[r2SCAN+rVV10] ordered Cd₀.₃₇₅Zn₀.₆₂₅Br₂ (C2), (011) facet: surface energy = 0.22 J/m^2
[revTPSS] CuMg₄Rh (P4/nbm): ρ_calc = 4.07 g/cm³, DOS at EF = 0.31 per eV per atom
[DD-r2SCANH with spin-orbit coupling] AuCl₆Ge₂Li (R-3): calculated Eg = 5.87 eV
[r2SCAN+rVV10] Ca5Sb2Te2 (Cmce): rigidity modulus = 24 GPa, elastic modulus (E) = 61 GPa
[DFT-HSE06] CaKNaS₄Si (I2₁2₁2₁): E_form = -1.44 eV/atom
[DFT-HSE06] MgO₃Pt (R3c): calculated Eg^dir = 2.82 eV
[DFT-r2SCAN] Bi₄O₁₃Ta₁₈ (P4/mmm) (remark: the magnetic order is undecided): total magnetic moment per atom = 0.02 Bohr magnetons per atom
[DFT-r2SCAN] S₅SnTm₂ (Imm2): rigidity modulus = 26 GPa, elastic modulus (E) = 65 GPa